Simulation summary

- K2Cu8S7 (I-4m2): r2SCAN energy of formation -0.52 eV/atom
- Ti5Se4S2Cl8 (P-1): HSE06 calculated least direct gap 0.82 eV
- Ni6Be3Si (P4/mmm): r2SCAN net moment 0.00 μB/atom
- IrTeI (P4_2/mmc): rev-vdW-DF2 net moment 0.00 μB/atom
- Co2Mn3CrO8 (R-3m): r2SCAN energy of formation -1.89 eV/atom
- orthorhombic GdBCO: r2SCAN energy of formation -2.03 eV/atom
- NaIn5Se5S3 (Cm): r²SCAN+rVV10 shear modulus 10 GPa, Young's modulus 26 GPa
- magnesium hexafluorogermanate (Fm-3m): r2SCAN net moment 0.00 μB/atom
- Cs2PdI2Cl2 (Cmce): r²SCAN+rVV10 net moment 0.00 μB/atom
- MgBe5SiC4 (P-42m): r2SCAN energy of formation 0.24 eV/atom
- Ni2Ta6C3S6 (P-3m1): r²SCAN+rVV10 net moment 0.00 μB/atom
- chloryl fluoride (P1): r²SCAN+rVV10 calculated least direct gap 4.21 eV